| compound | symmetry | case | functional | remark | result |
|---|---|---|---|---|---|
| ZrSi₂(001) on top of LiNbO₃(11-20) | - | - | r²SCAN+rVV10 | - | interface dipole 0.23 eV |
| interface of GaAs₀.₉₃₇₅P₀.₀₆₂₅ with In₀.₄₃₇₅Al₀.₄₃₇₅Ga₀.₁₂₅P on a (001) GaAs substrate | - | - | HSE06+SOC | - | Ec(In₀.₄₃₇₅Al₀.₄₃₇₅Ga₀.₁₂₅P) - Ec(GaAs₀.₉₃₇₅P₀.₀₆₂₅) 0.190 eV |
| Zn₅Ga | Amm2, no. 38 | - | r²SCAN | - | elastic stiffness C44 21.2 GPa |
| La2Co7 | R-3m | - | r²SCAN+SOC | - | μ₀H_a 1.9 T |
| Cu₂ZrSn | P6₃/mmc, no. 194 | neutral Sn monovacancy, Sn-rich regime | r²SCAN | ends as Cu on Sn's site, 4.2 Å from a vacancy of Cu | defect formation enthalpy ΔHf 0.79 eV |
| ZnMnTe₂ | R3m, no. 160 | - | r²SCAN+SOC | - | Mn orbital magnetic moment (spin quantization axis along [1 0.50 0.40]) 0.029 μ_B; Mn orbital magnetic moment (spin quantization axis along b) 0.025 μ_B |
| Ce₂NHCl₂ | Ibam, no. 72 | - | r²SCAN | - | width of the fully spin-polarized energy window below the VBM 2.37 eV; fully spin-polarised energy range at the bottom of the conduction band 0.58 eV |
| Mn₆AlGe | P4/mmm, no. 123 | - | r²SCAN | - | μ_0M_s 0.35 T; spin polarization of the density of states at the Fermi level -72 % |